Calculated properties

F5MnRb2 (space group No. 123) by DFT (r2SCAN) → density 3.51 g/cm³, energy above competing phases -13 meV/atom
CuKS (space group No. 62) by derived from AMSET without the carriers' screening of phonons (r2SCAN's bands fitted to HSE06's, with spin-orbit coupling), and from the phonons' Boltzmann equation (r2SCAN) → peak figure of merit with electrons at 600 K for the lattice scaled from 300 K 0.244
CuNbTe2 (space group No. 11) by rev-vdW-DF2 → net moment 0.00 μB/atom
BaTe3 (space group No. 113), temperature: 300, mass of: Te, mass: 79.0 by Boltzmann equation in r2SCAN, with Te's mass set to 79 → share of the lattice thermal conductivity that is tunnelling between modes at 300 K by the Boltzmann equation in r2SCAN, with one element's mass changed 12.12 %, share of the heat-carrying phonons' scattering that is by four-phonon collisions at 300 K by the Boltzmann equation in r2SCAN, with one element's mass changed 8.8 %, free path beyond which half of the heat is carried at 300 K by the Boltzmann equation in r2SCAN, with one element's mass changed 12.4 nm, lattice thermal conductivity along a at 300 K by the Boltzmann equation in r2SCAN, with one element's mass changed 0.64 W/(m K), lattice thermal conductivity along b at 300 K by the Boltzmann equation in r2SCAN, with one element's mass changed 0.64 W/(m K), lattice thermal conductivity along c at 300 K by the Boltzmann equation in r2SCAN, with one element's mass changed 0.79 W/(m K)
S2SeZn3 (space group No. 9) by DFT (r2SCAN) → lattice thermal conductivity in its best direction at 300 K by the Boltzmann equation in r2SCAN 19.31 W/(m K), rise in the lattice thermal conductivity in r2SCAN at 300 K with one isotope of each element 5.06 %
PdSSe (space group No. 19) by r2SCAN+rVV10 → energy of formation -0.32 eV/atom
Mg2N3V (space group No. 36) by HSE06 with spin-orbit coupling, on the junction's k-mesh → theoretical band gap of the junction's crystal, with spin-orbit coupling 3.05 eV
GeIrNd (space group No. 62) by DFT (r2SCAN) → density 11.37 g/cm³, energy above competing phases 9 meV/atom, states at Fermi level 0.47 per eV per atom
In3Sc7 (space group No. 71) by r2SCAN+rVV10 → shear modulus 45 GPa, Young's modulus 111 GPa
AsBO3Sr3 (space group No. 194) by DFT (r2SCAN) → density 4.19 g/cm³, energy above competing phases -52 meV/atom, cohesive energy 5.47 eV/atom
K2Cu3Ge5O14 (space group P-1) by r2SCAN+U with independent particles and r2SCAN+U's gap → electronic permittivity by independent particles 3.42, absorption coefficient at 589 nm 0.00 per μm, limiting solar efficiency of a film 30 nm thick 1.96 %
GeSe2 (space group No. 15) by r2SCAN+rVV10 → volume 29.0 Å³/atom
WC-type SeZr (space group No. 187) by DFT (PBEsol) → density 7.28 g/cm³, energy above competing phases -149 meV/atom, states at Fermi level 0.09 per eV per atom
YSb3Te6 (space group P21/m) by strained cells' levels (r2SCAN, without spin-orbit coupling) → electrons' deformation potential 1.3 eV
FeNi2O6Pd (space group No. 146) by r2SCAN+U → shear modulus 66 GPa, Young's modulus 178 GPa
Al2SeSi (space group No. 122), temperature: 300, mass of: Si, mass: 72.6 by Boltzmann equation in r2SCAN, with Si's mass set to 72.6 → mean lattice thermal conductivity at 300 K by the Boltzmann equation in r2SCAN, with one element's mass changed 24.30 W/(m K), lattice thermal conductivity in its best direction at 300 K by the Boltzmann equation in r2SCAN, with one element's mass changed 24.72 W/(m K), lattice thermal conductivity in its worst direction at 300 K by the Boltzmann equation in r2SCAN, with one element's mass changed 23.48 W/(m K), ratio of the best direction's lattice thermal conductivity to the worst's at 300 K by the Boltzmann equation in r2SCAN, with one element's mass changed 1.05, mean lattice thermal conductivity with one isotope of each element at 300 K by the Boltzmann equation in r2SCAN, with one element's mass changed 25.38 W/(m K), mean width of the phonons, as a share of their frequency, at 300 K by the Boltzmann equation in r2SCAN, with one element's mass changed 0.73 %
STAS (Al3O14Si2Sr3Ta) by Boltzmann equation in r2SCAN → share of the lattice thermal conductivity that is tunnelling between modes at 300 K by the Boltzmann equation in r2SCAN 20.33 %, ratio of the best direction's lattice thermal conductivity to the worst's at 300 K by the Boltzmann equation in r2SCAN 1.49, lattice thermal conductivity in r2SCAN at 300 K in the worst direction 2.13 W/(m K), mean width of the phonons, as a share of their frequency, at 300 K by the Boltzmann equation in r2SCAN 2.09 %, mean lattice thermal conductivity at 300 K by the Boltzmann equation in r2SCAN 2.47 W/(m K)
Cs6HgO2 (space group No. 162) by rev-vdW-DF2 → energy of formation -0.81 eV/atom
Cu2KP2Y (space group No. 164) by DFT (PBEsol) → resistivity at 300 K of a square wire 8 nm wide 55.7 μΩ cm
PdAu7 (space group Fm-3m) by DFT (r2SCAN) → density 17.95 g/cm³, energy above competing phases 3 meV/atom, cohesive energy 3.55 eV/atom, states at Fermi level 0.28 per eV per atom
Bi2Li2Sr (space group No. 129) by r2SCAN+rVV10 → shear modulus 18 GPa, Young's modulus 46 GPa
HO5PSn (space group No. 2) by r2SCANh → static permittivity 6.3
ScRhSi2 (space group Pnma) by DFT (r2SCAN) → phonon-limited resistivity at 300 K along the best direction in r2SCAN, with any correction for spin-orbit coupling 22.50 μΩ cm
AgHf4Ir (space group No. 123) by DFT (r2SCAN) → net moment 0.00 μB/atom